Task: estimate the PBEsol (partly with r2SCAN force constants) + T-matrix and Boltzmann transport result for a lithium atom occupying a zinc lattice site in ZnInGaO₄ in R3m, no. 160 (ordered model, charge -1, no free-carrier scattering, 1e20 defects/cm³) (remark: the same calculation in r2SCAN missed its lab check on dopants that give free carriers; the defect's scattering is probably a little low; the real, disordered material conducts heat much less well).
Answer: average phonon-defect scattering rate at 0.5 THz 0.0067 ns⁻¹, average phonon-defect scattering rate at 1 THz 0.12 ns⁻¹, average phonon-defect scattering rate at 1.5 THz 0.62 ns⁻¹, average phonon-defect scattering rate at 2 THz 2.6 ns⁻¹, average phonon-defect scattering rate at 3 THz 22 ns⁻¹ and average phonon-defect scattering rate at 4 THz 38 ns⁻¹

Q: What does r2SCAN ΔSCF on r2SCAN+rVV10 geometries give for a C atom (in C3H10N, which has no bond to the surface; bonded to 3 H and N) of reacted HNEtMe (turned into C3H10N (with H from the slab, with no bond to the surface)) on (101)-oriented α-cristobalite SiO₂ with a single-silanol surface concentration of 4.9 × 10¹⁴ cm⁻² (coverage 0.61 per nm²) (remark: not checked against measurements; other products may be lower)?
A: The core-level C 1s binding-energy shift (relative to C bonded to 3 H and N in gaseous HNEtMe) is 1.14 eV, the initial-state part of the C 1s shift (relative to C bonded to 3 H and N in gaseous HNEtMe) is 1.75 eV and the final-state (screening) part of the C 1s shift (relative to C bonded to 3 H and N in gaseous HNEtMe) is -0.61 eV.